aluminum arsenide AlAs (#216), As recoil, one simulation of a primary knock-on atom with 4 bonds to aluminum, 0 K cell of 144 atoms, launched with 11.9 eV roughly 3° off [-1-1-1] and 3° from head-on toward a bonded neighbor, launch line passing 0.1 Å from the aluminum atom 2.5 Å ahead / PBEsol on r²SCAN geometries (remark: not checked against measurements) / total formation energy of the relaxed residual defects 4.61 eV
MoS2, recoiling Mo atom, 2H polytype, bonded to 6 S, 150-atom cell at 0 K, at r2SCAN+rVV10's lattice, kicked along [-1 0.5 0.5 0.29], 24° from pointing at a bonded neighbour, on a line that passes 1.0 Å from the S atom 2.2 Å ahead, one trajectory after a recoil of 20.6 eV / PBEsol on r²SCAN geometries (remark: not checked against measurements; run without spin, though a magnetic state lies lower) / total formation energy of the relaxed residual defects 8.40 eV
tungsten sulfide WS2, S recoil, 2H polytype, 3 W bonds, 150-atom cell, 0 K, lattice relaxed with r2SCAN+rVV10, recoil direction [-1 0.24 0.76 0.03], 38° from a bond, straight path passing 0.9 Å from the S atom 3.0 Å ahead, single trajectory, initial kinetic energy 20.6 eV / HSE06 on r²SCAN geometries (remark: not checked against measurements) / total formation energy of the relaxed residual defects 7.14 eV
indium gallium zinc oxide InGaZnO4, O recoil, layered Ga/Zn-ordered phase, b < a < c, coordinated to 1 Ga + 3 In, 182 atoms, T = 0 K, direction about 3° from [-100] at 28° to the closest bond, passing 1.1 Å from the In atom 2.0 Å along the path / r²SCAN molecular dynamics (remark: not checked against measurements; may depend on the k-points and the cell's size) / E_stored (relaxed defects, E_PKA = 22.6 eV) 5.72 eV / E_stored (relaxed defects, E_PKA = 24.8 eV) 5.72 eV